Q: What does DFT-r2SCAN give for LiNbO3-type ZnTiO3 in R3c?
A: The magnetic moment per atom is 0.0 μB per atom.

Task: estimate the DFT-r2SCAN result for the magnesium osmium hydride Mg$_{3}$OsH$_{8}$ in C2, monoclinic.
Answer: magnetic moment per atom 0.0 μB per atom

Q: What does DFT-r2SCAN give for the yttrium technetium ruthenium silicide Y$_{3}$TcRuSi$_{3}$ in Cmc2$_{1}$, orthorhombic?
A: The magnetic moment per atom is 0.0 μB per atom.

Task: estimate the DFT-r2SCAN result for Sr$_{2}$ClF$_{3}$ in P-3m1, trigonal.
Answer: magnetic moment per atom 0.0 μB per atom

Q: What does r²SCAN+rVV10 give for Na2As2SeS3 in P1?
A: The magnetic moment per atom is 0.0 μB per atom.

Task: estimate the r²SCAN+rVV10 result for MnBiTe$_{2}$I in R3m, rhombohedral.
Answer: magnetic moment per atom 0.0 μB per atom

Q: What does DFT-r2SCAN give for the zirconium niobium antimonide ZrNbSb in I4/mmm, tetragonal?
A: The magnetic moment per atom is 0.0 μB per atom.

Q: What does r²SCAN+rVV10 give for cubic ZnLiSb?
A: The magnetic moment per atom is 0.0 μB per atom.

Q: What does r²SCAN+rVV10 give for CaPtN in P42/mmc?
A: The magnetic moment per atom is 0.0 μB per atom.

Q: What does HSE06+D3 give for C$_{5}$H$_{4}$O$_{3}$N$_{4}$ in P1, triclinic?
A: The magnetic moment per atom is 0.0 μB per atom.

Task: estimate the DFT-r2SCAN result for BaCa2GeF2 in P-3m1.
Answer: magnetic moment per atom 0.0 μB per atom

Task: estimate the optB86b-vdW result for ScSbSi$_{2}$Te$_{6}$ in R3, rhombohedral.
Answer: magnetic moment per atom 0.0 μB per atom

Task: estimate the r²SCAN+rVV10 result for 36H-SiC.
Answer: magnetic moment per atom 0.0 μB per atom

Task: estimate the DFT-PBEsol result for ThIr3P in I4mm.
Answer: magnetic moment per atom 0.0 μB per atom

Task: estimate the DFT-r2SCAN result for the calcium gallium fluoride CaGa$_{2}$F$_{6}$ in R-3, rhombohedral.
Answer: magnetic moment per atom 0.0 μB per atom

Task: estimate the r²SCAN+rVV10 result for the lanthanum mercury telluride La$_{2}$HgTe in I4/mmm, tetragonal.
Answer: magnetic moment per atom 0.0 μB per atom

Task: estimate the DFT-r2SCAN result for the vanadium gold aluminum carbide V$_{4}$AuAlC$_{2}$ in P-6m2, hexagonal.
Answer: magnetic moment per atom 0.0 μB per atom

Task: estimate the DFT-r2SCAN result for the Ba-Au compound BaAu$_{4}$ in Cmcm, orthorhombic.
Answer: magnetic moment per atom 0.0 μB per atom

Task: estimate the DFT-r2SCAN result for TiAl3-type InPd$_{3}$ in I4/mmm, tetragonal.
Answer: magnetic moment per atom 0.0 μB per atom

Task: estimate the DFT-r2SCAN result for the copper gallium oxide CuGa$_{2}$O$_{4}$ in P-1, triclinic.
Answer: magnetic moment per atom 0.0 μB per atom

Task: estimate the DFT-r2SCAN result for the barium iridium silicide BaIr$_{2}$Si$_{2}$ in I4/mmm, tetragonal.
Answer: magnetic moment per atom 0.0 μB per atom

Task: estimate the r²SCAN+rVV10 result for H$_{2}$O in Ibam, orthorhombic.
Answer: magnetic moment per atom 0.0 μB per atom

Task: estimate the r²SCAN+rVV10 result for In$_{4}$Ge$_{3}$Se$_{5}$I$_{2}$ in P3m1, trigonal.
Answer: magnetic moment per atom 0.0 μB per atom

Q: What does DFT-r2SCAN give for Ag$_{3}$BrCl$_{2}$ in P-3m1, trigonal?
A: The magnetic moment per atom is 0.0 μB per atom.